| formula | system | functional | remark | C_Q (e²qQ/h) of ¹⁷O [MHz] |
|---|---|---|---|---|
| amorphous In-Ga-Zn-O (In:Ga:Zn = 4:2:3) | O atom (bonded to 2 In and 1 Ga; 2.85 Å from the defect) at an O vacancy holding one H (charge +1; as H on metal; the missing O was bonded to 1 In, 1 Ga and 1 Zn; nearest metals Ga at 2.0 Å, Zn at 2.0 Å, In at 2.2 Å, In at 3.2 Å and In at 3.3 Å) | LAK on r2SCAN geometries | such values missed their lab check; a learned potential made the glass; includes a lasting rearrangement of the glass | 4.96 |